Simulation summary

Ti2Mo2SeTe7 [P3m1], Bi substituting for Te (site 2 of 7), 1 in 21 by rVV10 => substitution energy E_sub 1.20 eV
CsRbPb₂Bi₂ [Imm2] by r2SCAN => volume per atom 42.6 A^3/atom
RbNaS [P4/nmm], (100) surface, 7.0 Å film by PBEsol => calculated band gap 1.71 eV
Ni₆AuAg₃Sn₂ [P3m1] by PBEsol => shear modulus (VRH average) 47.09 GPa, Hill Young's modulus EH 126.6 GPa, single-crystal elastic constant C11 203.5 GPa, single-crystal elastic constant C12 101.3 GPa, single-crystal elastic constant C13 94.90 GPa, single-crystal elastic constant C33 230.0 GPa
AgZnGa [I4mm], Cd substitutional on Zn (CdZn), 1 in 9 by LDA => N(E) within ~0.4 eV of EF 0.243 states/eV per atom
Sn4SbAs2 [I-42m] by mBEEF => N(E) within ~0.4 eV of EF 0.336 states/eV per atom
LaYRhCu, (110) slab, about 10 Å thick by PBEsol+U => E_vac − EF 2.84 eV
CdZn7S8 [Pm], Se substituting for S (site 6 of 8), 1 in 16 by MS-PBEl (remark: doubtful: it includes the strain energy of another functional's geometry) => substitution energy E_sub 0.25 eV